Simulation summary

Crystal	Symmetry	System	Method	Lowest ω<sub>opt</sub>(Γ) (< 0 if imaginary) [cm^-1]
Sb2Se2Te	R-3m	+3% biaxial strain in the (0001) plane	PBE+D3(BJ)	55.06